Relaxed structures from a DFT study of an N vacancy near the interface of SiO2 on GaN(1-100)

They can include metastable forms and reference structures, such as a clean host or a free molecule. Learned potentials proposed many of the starting structures, and made any amorphous part.

A periodic cell (Ga160H8N159O140Si70, charge +2, net moment 1 μB), relaxed in HSE06:
537
Lattice="12.7344 10.3688 0 -12.7344 10.3688 0 -0.7418 0.9081 25.2844" pbc="T T T"
N -1.84 4.699 0.419
N -1.84 15.072 0.423
Ga -1.831 2.724 0.588
N 4.574 4.834 0.635
Ga -1.801 7.937 0.636
Ga 1.394 8.047 0.592
N -1.881 9.889 0.648
N 10.852 9.89 0.648
N -11.271 10.036 0.605
N 1.462 10.035 0.605
Ga -1.829 13.102 0.592
N 4.572 15.205 0.634
Ga 1.393 18.414 0.601
Ga 1.406 2.791 0.681
N -5.023 4.607 0.701
N 1.396 4.746 0.669
Ga -5.006 8.019 0.681
Ga 7.738 8.018 0.697
Ga 1.404 13.168 0.685
N -5.02 14.98 0.704
N 1.395 15.118 0.674
Ga -1.801 18.305 0.651
Ga -8.186 8.056 0.801
Ga 4.555 8.056 0.797
N -8.111 10.011 0.83
N 4.618 10.009 0.833
Ga -8.138 13.246 0.8
Ga 4.591 13.249 0.802
N -5.036 9.986 0.907
N 7.694 9.986 0.909
Ga -5.002 13.068 0.939
Ga 7.727 13.062 0.934
Ga -0.215 0.236 1.489
Ga -3.4 5.356 1.527
Ga -0.254 5.422 1.45
Ga -0.215 10.615 1.479
Ga -3.395 15.735 1.54
Ga -0.253 15.798 1.466
N -0.223 2.188 1.572
Ga -6.566 5.424 1.645
Ga 6.172 5.425 1.648
Ga 2.971 5.476 1.584
N -3.392 7.307 1.611
N -0.185 7.375 1.585
N -0.223 12.56 1.578
Ga 2.968 15.852 1.592
N -3.393 17.683 1.629
N -0.184 17.748 1.592
N -6.573 7.369 1.686
N 2.915 7.418 1.671
N 6.155 7.369 1.69
Ga -9.747 10.649 1.686
Ga -3.388 10.586 1.712
Ga 9.346 10.579 1.716
Ga 2.986 10.655 1.685
N -3.329 12.526 1.728
N 9.401 12.525 1.721
N -9.751 12.602 1.683
N 2.979 12.602 1.689
N 2.92 17.792 1.676
Ga -6.587 10.637 1.833
Ga 6.145 10.637 1.834
N -6.619 12.575 1.835
N 6.11 12.575 1.835
N -0.229 4.788 3.345
Ga -0.224 2.816 3.403
N -3.389 4.776 3.414
N 2.972 4.813 3.435
Ga -3.413 7.976 3.421
Ga -0.203 8.022 3.396
N -0.207 9.976 3.373
Ga -0.224 13.205 3.409
N -3.385 15.149 3.42
N -0.229 15.162 3.352
N 2.97 15.183 3.438
Ga -0.202 18.377 3.421
N -0.207 20.345 3.375
Ga -3.372 2.818 3.508
Ga 2.975 2.851 3.494
Ga -9.793 8.027 3.499
Ga -6.582 8.001 3.516
Ga 2.961 8.031 3.476
Ga 6.162 8.002 3.519
Ga 9.35 7.972 3.462
N -3.379 9.928 3.525
N 9.348 9.932 3.524
N -9.765 9.986 3.5
N 2.961 9.983 3.504
Ga -3.364 13.2 3.516
Ga 2.968 13.231 3.501
N -6.581 15.173 3.496
N 6.152 15.173 3.494
N -6.582 9.95 3.611
N 6.144 9.95 3.613
Ga -6.582 13.223 3.604
Ga 6.146 13.223 3.603
Ga -1.793 5.405 4.316
Ga 1.352 5.417 4.313
Ga 1.35 10.639 4.348
Ga -1.789 15.795 4.345
Ga 1.351 15.805 4.339
N -1.776 2.183 4.401
N 1.359 2.209 4.372
Ga -4.97 5.42 4.384
Ga 4.552 5.441 4.396
N -8.192 7.391 4.427
N -4.967 7.369 4.421
N -1.777 7.361 4.362
N 1.344 7.375 4.407
N 4.533 7.39 4.429
N 7.76 7.37 4.423
Ga -11.38 10.613 4.363
Ga -4.965 10.604 4.448
Ga -1.769 10.617 4.351
Ga 7.768 10.597 4.449
Ga 10.961 10.586 4.372
N -4.956 12.559 4.45
N -1.771 12.556 4.413
N 1.354 12.58 4.384
N 7.773 12.56 4.448
Ga -4.964 15.795 4.388
Ga 4.546 15.815 4.398
N -1.778 17.745 4.391
N 1.356 17.756 4.416
Ga -8.193 10.618 4.455
Ga 4.54 10.623 4.455
N -8.195 12.575 4.459
N 4.534 12.574 4.461
Ga -1.955 8.077 6.101
Ga -1.815 2.79 6.221
Ga 1.385 2.797 6.204
N -4.971 4.791 6.232
N -1.81 4.791 6.186
N 1.375 4.797 6.182
N 4.558 4.802 6.24
Ga -5.007 8.017 6.249
Ga 1.51 8.078 6.157
N -11.365 9.988 6.214
N -1.781 9.965 6.22
N 1.366 9.976 6.215
N 10.95 9.976 6.223
Ga -1.791 13.21 6.236
Ga 1.361 13.215 6.219
N -4.97 15.16 6.233
N -1.795 15.16 6.201
N 1.362 15.165 6.194
N 4.558 15.17 6.24
Ga -1.779 18.384 6.232
Ga 1.37 18.394 6.249
Ga -8.192 8.021 6.264
Ga 4.572 8.025 6.26
Ga 7.762 8.013 6.256
N -8.184 9.972 6.274
N -4.968 9.963 6.276
N 4.539 9.97 6.277
N 7.755 9.966 6.276
Ga -8.172 13.212 6.271
Ga -4.966 13.209 6.268
Ga 4.551 13.219 6.272
Ga 7.758 13.2 6.267
Ga -0.217 5.167 7.133
Ga 2.966 5.423 7.146
N -9.776 12.57 7.15
N 2.946 12.572 7.149
Ga -0.216 15.807 7.147
Ga 2.949 15.809 7.138
N -0.215 2.22 7.155
Ga -3.391 5.411 7.16
N -6.585 7.379 7.171
N -3.354 7.371 7.161
N 2.933 7.383 7.211
N 6.145 7.38 7.172
Ga -9.781 10.606 7.165
Ga -6.585 10.613 7.164
Ga -3.386 10.628 7.168
Ga -0.206 10.609 7.159
Ga 2.963 10.632 7.176
Ga 6.152 10.613 7.164
Ga 9.358 10.601 7.159
N -0.215 12.549 7.159
N -6.566 12.569 7.165
N -3.373 12.569 7.184
N 6.158 12.57 7.165
N 9.35 12.566 7.185
Ga -6.563 15.796 7.154
Ga -3.375 15.797 7.154
Ga 6.16 15.796 7.153
N -3.369 17.749 7.157
N -0.199 17.759 7.204
N 2.953 17.762 7.202
Ga -0.206 20.973 7.157
Ga -0.222 2.803 9.003
N -3.376 4.792 8.996
N -0.216 4.815 8.992
N 2.956 4.8 8.971
Ga -6.591 8.02 9.011
Ga -3.365 8.035 8.995
Ga 6.15 8.021 9.011
N -9.775 9.976 8.992
N -6.584 9.97 8.983
N -3.374 9.979 8.989
N -0.197 9.967 8.997
N 2.957 9.978 8.994
N 6.145 9.97 8.983
N 9.354 9.978 8.99
Ga -9.766 13.203 8.975
Ga -6.564 13.213 8.995
Ga -3.391 13.216 9.025
Ga -0.222 13.217 8.983
Ga 2.964 13.22 8.973
Ga 6.165 13.214 8.995
Ga 9.339 13.201 9.026
N -6.561 15.166 8.992
N -3.378 15.16 8.996
N -0.22 15.167 8.988
N 2.955 15.172 8.97
N 6.173 15.167 8.992
Ga -3.361 18.388 8.99
N -0.203 20.348 8.99
Ga 2.972 8.043 9.072
Ga -0.179 18.392 9.059
Ga 2.957 18.397 9.06
Ga -0.153 8.11 9.343
N -1.803 2.209 9.945
N 1.375 2.185 9.866
Ga -4.97 5.408 9.942
Ga 1.391 5.447 9.921
Ga 4.568 5.441 9.882
N -4.957 7.364 9.856
N 7.766 7.363 9.861
Ga -11.351 10.578 9.943
Ga -8.181 10.595 9.912
Ga -5.001 10.632 9.881
Ga -1.806 10.634 9.925
Ga 4.562 10.603 9.916
Ga 7.739 10.627 9.877
Ga 10.944 10.607 9.915
N -8.164 12.559 9.867
N -1.797 12.576 9.941
N 1.37 12.557 9.863
N 4.565 12.56 9.867
Ga -4.962 15.779 9.94
Ga 1.37 15.832 9.91
Ga 4.558 15.814 9.878
Ga -1.815 5.404 9.966
N -8.18 7.395 9.978
N -1.777 7.368 9.958
N 4.55 7.393 9.979
Ga 1.407 10.613 9.957
N -4.989 12.584 9.951
N 7.741 12.585 9.951
Ga -1.802 15.79 9.954
N -1.779 17.744 9.951
N 1.429 7.396 10.108
N 1.401 17.776 10.077
Ga -4.964 8.038 11.649
Ga 7.777 8.038 11.649
Ga 1.377 13.252 11.648
Ga 1.379 2.867 11.652
N 1.362 4.835 11.719
N 4.562 4.805 11.678
N -8.199 9.961 11.726
N -5.008 9.981 11.671
N -1.782 9.951 11.725
N 4.531 9.961 11.727
N 7.722 9.983 11.671
N 10.949 9.959 11.725
Ga -8.176 13.214 11.673
Ga 4.555 13.22 11.671
N 1.362 15.208 11.716
N 4.562 15.175 11.676
Ga -1.793 2.847 11.793
N -4.946 4.778 11.796
N -1.825 4.801 11.805
Ga -8.16 8.026 11.85
Ga -1.787 8.008 11.826
N -11.348 9.937 11.761
N 1.383 9.93 11.763
Ga -5.018 13.207 11.819
Ga -1.79 13.228 11.787
Ga 7.712 13.203 11.819
N -4.944 15.148 11.796
N -1.826 15.171 11.802
Ga -1.774 18.377 11.779
Ga 4.584 8.028 11.853
Ga 1.413 18.385 12.022
Ga 1.441 8.025 12.108
N -9.78 12.597 12.519
N 2.95 12.597 12.517
N -0.163 2.15 12.614
N -6.482 7.334 12.604
N 6.252 7.333 12.606
Ga -3.413 10.588 12.6
Ga 9.326 10.583 12.595
N -3.392 12.517 12.64
N -0.162 12.518 12.613
N 9.337 12.519 12.642
N -3.412 17.795 12.647
Ga 2.992 5.405 12.663
N -3.419 7.419 12.654
Ga -6.6 10.548 12.669
Ga 6.138 10.548 12.67
Ga -9.77 10.615 12.722
Ga -0.201 10.557 12.705
Ga 2.969 10.626 12.726
N -6.639 12.51 12.722
N 6.092 12.509 12.721
Ga -6.583 15.746 12.656
Ga 6.144 15.747 12.655
Ga 2.985 15.786 12.657
Ga -0.201 20.916 12.698
Ga -3.398 5.435 12.824
Ga -0.21 5.365 12.762
Ga -0.212 15.745 12.754
Ga -3.39 15.815 12.818
N -0.239 7.322 12.92
N -0.241 17.697 12.907
N 3.105 7.368 13.112
N 3.102 17.741 13.099
H -3.363 12.79 13.623
H 9.363 12.785 13.626
O 2.884 14.816 14.149
O 2.876 4.441 14.156
O -6.633 9.533 14.181
O 6.091 9.531 14.181
O -3.571 9.771 14.187
O 9.156 9.775 14.186
H -9.843 10.278 14.203
H 2.875 10.262 14.199
Si 0.039 13.133 14.25
Si -9.839 13.225 14.166
Si 2.895 13.233 14.164
O -0.183 14.71 14.246
O -6.753 14.774 14.175
O 5.99 14.772 14.175
Si 0.039 2.757 14.253
O -0.182 4.337 14.252
Si -6.364 7.964 14.254
Si 6.376 7.964 14.255
Si -3.523 8.18 14.266
O -0.221 9.608 14.264
Si -6.976 13.205 14.333
Si 5.757 13.205 14.332
Si -3.516 18.552 14.256
O -0.224 19.984 14.265
Si -0.587 8.077 14.535
Si -0.583 18.449 14.519
O -3.267 5.043 14.593
O -3.276 15.411 14.589
O 1.509 2.291 14.777
O -8.46 12.717 14.814
O 1.51 12.666 14.776
O 4.272 12.718 14.81
O -7.526 7.069 14.928
O 5.216 7.069 14.935
Si 3.644 7.48 14.906
O -4.909 7.598 14.889
O 7.831 7.601 14.884
O -2.132 7.757 14.938
Si 3.634 17.852 14.889
O -2.128 18.129 14.932
O -1.086 1.928 15.052
O -1.081 12.295 15.05
O -6.066 12.524 15.44
O 6.665 12.521 15.44
O -9.032 8.916 15.679
O 3.703 8.915 15.688
O 2.853 6.446 15.848
O 0.16 7.384 15.769
O 2.848 16.819 15.837
O 0.161 17.757 15.759
Si -3.378 4.715 16.166
Si -3.38 15.086 16.162
O -4.839 4.139 16.498
O -4.841 14.51 16.502
Si -1.371 2.297 16.598
O -2.352 3.545 16.59
Si -1.372 12.667 16.595
O -2.357 13.911 16.582
Si -5.468 13.079 16.831
Si 7.269 13.077 16.828
O -4.492 11.858 17.149
O 8.25 11.859 17.142
O 0.03 2.721 17.261
O -3.129 5.878 17.254
Si -8.835 9.163 17.29
Si 3.9 9.165 17.299
O 0.026 13.091 17.263
O -3.126 16.244 17.253
Si 0.098 7.584 17.393
O -1.966 11.403 17.396
O 10.772 11.403 17.401
Si 0.096 17.956 17.381
Si 2.788 6.412 17.483
Si 2.785 16.783 17.471
O 0.401 9.159 17.588
O -9.942 10.289 17.643
O 2.792 10.291 17.647
O 0.4 19.529 17.584
O 1.248 6.583 17.936
O 1.245 16.954 17.927
O -9.104 7.705 17.956
O 3.631 7.707 17.964
O -7.451 9.629 18.008
O 5.284 9.63 18.015
O -6.438 13.338 18.076
O 6.303 13.333 18.076
O 3.418 15.464 18.145
O 3.423 5.096 18.156
O -1.254 7.283 18.192
Si -3.373 11.451 18.195
Si 9.362 11.45 18.195
O -1.254 17.655 18.186
Si -11.292 9.987 18.483
Si 1.441 9.989 18.488
Si -2.621 6.544 18.631
Si -2.619 16.914 18.627
Si 0.437 2.505 18.809
O -3.7 10.029 18.799
O 9.028 10.03 18.798
Si 0.435 12.876 18.81
O 1.651 3.464 19.11
O -3.794 7.521 19.144
O -11.917 11.335 19.061
O 0.813 11.337 19.062
O 1.651 13.832 19.111
O -3.795 17.89 19.138
Si 3.105 4.029 19.344
O -3.309 12.607 19.326
O 9.424 12.606 19.326
Si 3.105 14.402 19.337
O -8.577 13.19 19.396
O 4.158 13.193 19.389
Si -6.995 12.938 19.528
Si 5.739 12.938 19.527
Si -7.104 9.858 19.603
Si 5.632 9.857 19.61
O 1.846 9.011 19.681
O 1.847 19.378 19.677
O -0.778 2.938 19.758
Si -4.18 8.911 19.84
Si 8.555 8.91 19.84
O -6.689 11.397 19.839
O 6.041 11.397 19.845
O -0.778 13.308 19.762
O -2.303 5.607 19.936
O -2.304 15.982 19.937
O -5.793 8.995 20.047
O 6.943 8.993 20.052
Si -2.13 2.395 20.424
Si -2.133 12.768 20.427
O -8.419 9.576 20.526
O 4.316 9.572 20.531
O -6.342 13.793 20.746
O 6.392 13.792 20.745
O 3.119 4.692 20.807
Si -9.812 8.788 20.839
Si 2.922 8.786 20.842
O 3.123 15.065 20.8
O 3.318 7.246 20.932
O 3.325 17.618 20.928
O -1.839 11.291 20.973
O 10.901 11.285 20.965
O -4.568 5.33 21.163
O 5.477 5.822 21.232
O -3.312 9.109 21.211
O 9.426 9.107 21.208
O -4.569 15.703 21.165
O 5.481 16.193 21.232
Si -2.97 5.077 21.32
Si -2.97 15.453 21.323
O -2.638 3.499 21.48
Si 3.88 5.891 21.529
O -2.641 13.873 21.481
Si -6.043 15.161 21.544
Si 6.693 15.16 21.542
Si 3.882 16.263 21.526
O -0.678 8.992 21.778
Si -2.022 9.916 21.791
O -0.676 19.357 21.781
Si -2.019 20.282 21.79
O -10.672 9.164 22.145
O 2.062 9.165 22.147
O -2.392 5.756 22.712
O -2.392 16.13 22.715
Si 0.582 9.294 22.785
Si 0.584 19.66 22.788
O 3.489 5.788 23.111
O -12.423 10.875 23.124
O 0.309 10.877 23.124
O 3.491 16.159 23.108
O -6.029 15.056 23.171
O 6.708 15.053 23.169
O -2.211 10.414 23.315
O 10.522 10.418 23.31
O -4.521 11.044 23.834
O 8.21 11.038 23.837
O -7.305 11.071 23.896
O 5.424 11.066 23.899
O -10.105 11.261 23.855
O 2.627 11.26 23.857
O -4.462 6.613 23.969
O -4.462 16.984 23.967
Si -2.857 6.46 24.099
O -7.104 6.821 24.148
O 5.63 6.823 24.149
Si -2.856 16.834 24.104
O 0.551 8.432 24.15
O 0.556 18.802 24.154
Si -5.834 5.856 24.251
Si -2.988 11.403 24.283
Si 9.744 11.399 24.284
Si -11.639 11.658 24.261
Si 1.095 11.66 24.261
Si -5.833 16.228 24.254
O -2.646 2.592 24.369
O 0.789 2.85 24.369
Si 4.04 6.617 24.367
O -2.28 7.91 24.377
O -2.638 12.962 24.375
O 0.787 13.22 24.375
Si 4.038 16.987 24.366
O -2.285 18.286 24.383
O -9.259 8.094 24.527
O 3.468 8.09 24.53
H -5.695 8.736 24.453
H 7.031 8.733 24.467
Si -5.874 11.54 24.545
Si 6.857 11.534 24.546
Si -8.703 11.67 24.502
Si 4.029 11.669 24.504
O -8.653 13.261 24.55
O 4.074 13.261 24.553
O -5.78 13.11 24.666
O 6.944 13.105 24.661
H 0.69 5.986 24.987
H 0.686 16.361 24.992
